Calculated properties

Crystal, Symmetry, System, Method, Remark, Magnetic moment per atom [μB per atom]
InMo2Zr2Te8, No. 44, -, PBE, -, 0.04
CrSrRbO3, No. 64, -, r2SCAN, -, 0.00
Cu8NiLaMg2, No. 194, -, PBE, -, 0.00
HfTi2VO8, P2, -0.8% biaxial strain in the (010) plane, HSE06, -, 0.08
RuZrSr2O6, No. 87, uniaxial strain ∥ [100]: +2.4%, rev-vdW-DF2, -, 0.20
NbRuPb2O6, No. 123, -, PBE, -, 0.11
HfVAs2Cl2, No. 10, at 0.5 gigapascals, rVV10, -, 0.15
MnCoSi, Pnma, -, LDA, doubtful, 0.73
Ti2NbHfO8, No. 35, at 2.5 gigapascals, r2SCAN, -, 0.09
CoPt5Si2Ge, No. 6, -1% (001) biaxial strain, PBEsol, -, 0.05
RhCo6Ni5, P3m1, -, PBE, -, 1.19
L12 Fe3Pd, No. 221, -, PBE, -, 2.16
hexagonal VBaSe3, -, "+2% biaxial strain in (0001), no Poisson relaxation", PBE, "doubtful: the k-mesh, or the interpolation on it, may be too coarse", 0.16
HfTiCrN3, No. 44, -1% (001) biaxial strain, rSCAN, -, 0.37
ZnNi4O5, No. 71, -, PBE, doubtful, 0.77
HoAs, No. 225, "+3% biaxial strain in (110), no Poisson relaxation", PBE, not the ground state, 1.91